Calculated properties

formula; system; theory; shortest adsorbate-to-substrate H–Ru bond distance [angstrom]
atomic H adsorbed on Ru(0001) precovered with 3.8 CO per nm²; 1.59 nm² cell; rev-vdW-DF2; 1.88